Calculated properties

formula  space group  system  functional  remark  result
orthorhombic Ca2Si  Pnma  (001) surface  r2SCAN  -  VBM depth below vacuum 2.67 eV
O4TaV  I41md  -  r2SCAN+U  without LO-TO splitting  maximum zone-center phonon frequency (no LO-TO splitting) 853 1/cm